DFT results

DFT-LDA gives a neutral missing Si atom in B20 RuSi (32-atom cell, Si-rich) a formation energy of 3.24 eV.
MACE-MPA-0 (machine-learned potential) gives a neutral missing Zn atom (site 2 of 2) in ordered Mg$_{0.25}$Zn$_{0.75}$O [#25] (32-atom cell, from the pure elements) a formation energy of 4.44 eV.